First-principles data

PdFeSb4 (space group P2_1/c) was studied in HISS, where its density of states within about 0.4 eV of the Fermi energy equals 0.254 states/eV per atom.

Mn substituting for Co in ZrCo2Zn (space group Fm-3m) (1 in 16) was studied in optPBE-vdW, where its density of states within about 0.4 eV of the Fermi energy equals 0.622 states/eV per atom, its spin polarization around the Fermi energy equals -15.62 %, its total spin moment ms of the cell equals 1.579 μ_B and its largest on-site spin moment equals 2.116 μ_B.

Within AM05, Bi substituting for In in In2AlTe4 (space group I-42m) (1 in 8) is found to have a density of states within about 0.4 eV of the Fermi energy of 0.240 states/eV per atom.

Within rev-vdW-DF2, sodium substituting for titanium in ordered Zr0.5Ti0.5Se2 (space group P2/m) (25% Na doping) is found to have a density of states within about 0.4 eV of the Fermi energy of 0.425 states/eV per atom.

Within DFT-LDA, HfZrTaTe4Se2 (space group Cm) is found to have a density of states within about 0.4 eV of the Fermi energy of 0.431 states/eV per atom.

Within HSE06 hybrid DFT, Ga2AgCuV4 (space group Pm) is found to have a density of states within about 0.4 eV of the Fermi energy of 0.391 states/eV per atom and a mixing enthalpy with respect to P21/m V2CuGa and P21/m V2AgGa of 9.678 meV/atom.

Within AM05, a neutral vacancy on the platinum sublattice in Au3Pt2Ba (space group P6/mmm) (supercell of 36 atoms) is found to have a density of states within about 0.4 eV of the Fermi energy of 0.401 states/eV per atom.

ordered Sr1.75Ca0.25Sb0.5As0.5 (space group Imma) (dopants on mutually distant sites) was studied in DFT (PBEsol), where its density of states within about 0.4 eV of the Fermi energy equals 0.536 states/eV per atom and its pair interaction energy E_int (negative values indicate attraction) equals -0.030 eV.

Within r2SCAN+D3(BJ), antimony substituting for selenium (site 1 of 4) in ordered PtSe1.6Te0.4 (space group P-1) (1/16 substitution) is found to have a density of states within about 0.4 eV of the Fermi energy of 0.227 states/eV per atom.

Zr6C3O2 (space group C2/m) was studied in DFT-LDA, where its density of states within about 0.4 eV of the Fermi energy equals 0.307 states/eV per atom.

Within DFT (PBEsol), the neutral nitrogen interstitial in Al2Ga2Yb (space group I4/mmm) (supercell of 25 atoms) (remark: doubtful) is found to have a density of states within about 0.4 eV of the Fermi energy of 1.298 states/eV per atom.

Ti4Ag7Au (space group I4mm) was studied in OFR2, where its density of states within about 0.4 eV of the Fermi energy equals 0.509 states/eV per atom.

Cr3C2 (space group Cmcm) was studied in r2SCAN+rVV10, where its density of states within about 0.4 eV of the Fermi energy equals 0.730 states/eV per atom.

NbNi4Al (space group F-43m) was studied in DFT (PBEsol), where its density of states within about 0.4 eV of the Fermi energy equals 0.912 states/eV per atom.

Mn2Fe4CoNi5 (space group Pmm2) was studied in HSE03, where its density of states within about 0.4 eV of the Fermi energy equals 0.426 states/eV per atom, its spin polarization around the Fermi energy equals -47.78 % and its largest on-site spin moment equals 3.741 μ_B.

Within r2SCAN meta-GGA, Zr2TaTe6 (space group C2/m) is found to have a density of states within about 0.4 eV of the Fermi energy of 0.441 states/eV per atom.

Within DFT (PBEsol), neutral interstitial calcium in ordered Ba0.5Ca0.5CuSi (space group P-3m1) (supercell of 24 atoms) is found to have a density of states within about 0.4 eV of the Fermi energy of 0.523 states/eV per atom.

AlIrFe6 (space group C2/m) was studied in TM, where its density of states within about 0.4 eV of the Fermi energy equals 0.718 states/eV per atom, its spin polarization around the Fermi energy equals -25.87 % and its largest on-site spin moment equals 2.631 μ_B.

Mn5CrTi6 (space group Cmmm) was studied in r2SCAN meta-GGA (remark: doubtful), where its density of states within about 0.4 eV of the Fermi energy equals 0.925 states/eV per atom, its spin polarization around the Fermi energy equals -66.80 % and its largest on-site spin moment equals 2.731 μ_B.

Au3InBi2 (space group Cmcm) was studied in GAM, where its density of states within about 0.4 eV of the Fermi energy equals 0.374 states/eV per atom.

Tin substituting for magnesium (14-fold site) in AlPdMg5 (space group P4/mmm) (1/20 substitution) was studied in r2SCAN+rVV10, where its density of states within about 0.4 eV of the Fermi energy equals 0.319 states/eV per atom.

Within r2SCAN meta-GGA, Ga substituting for Si (site 1 of 10) in GeSi13C2 (space group Cm) (1 in 26) is found to have a density of states within about 0.4 eV of the Fermi energy of 0.121 states/eV per atom.

Cr substituting for Mo in MoP2 (space group Cmc21) (1 in 12) was studied in DFT (PBEsol), where its density of states within about 0.4 eV of the Fermi energy equals 0.188 states/eV per atom.

Mercury substituting for gold in Sn3Ag7Au2 (space group Amm2) (1/6 substitution) was studied in HSE06 hybrid DFT (remark: doubtful), where its density of states within about 0.4 eV of the Fermi energy equals 0.283 states/eV per atom.

Within r2SCAN meta-GGA, ordered Sn2SbTe2.5Se1.5 (space group P1) is found to have a density of states within about 0.4 eV of the Fermi energy of 0.332 states/eV per atom and a mixing enthalpy with respect to Fdd2 Sn2SbSe4 and Fdd2 Sn2SbTe4 of 12.13 meV/atom.

Within r2SCAN+SOC, calcium substituting for barium in In2YBa (space group P4/mmm) (1/8 substitution) is found to have a density of states within about 0.4 eV of the Fermi energy of 0.604 states/eV per atom.

Within r2SCAN+rVV10, MnTa3 (space group Pm-3n) is found to have a density of states within about 0.4 eV of the Fermi energy of 0.991 states/eV per atom.

Within WC, Pt3Al (space group Pm-3m) is found to have a density of states within about 0.4 eV of the Fermi energy of 0.588 states/eV per atom.

Al4Ni2IrRu (space group R-3m) was studied in optB88-vdW, where its density of states within about 0.4 eV of the Fermi energy equals 0.470 states/eV per atom.

Within DFT (PBEsol), Al2GaAu3 (space group P2_1/m) is found to have a density of states within about 0.4 eV of the Fermi energy of 0.268 states/eV per atom.

Neutral antisite tungsten on the ruthenium sublattice in RuWGe2 (space group Fm-3m) (supercell of 32 atoms) was studied in MS-B86bl, where its density of states within about 0.4 eV of the Fermi energy equals 0.819 states/eV per atom.

PbNb8 (space group I4/mmm) was studied in HSE06 hybrid DFT, where its density of states within about 0.4 eV of the Fermi energy equals 0.819 states/eV per atom.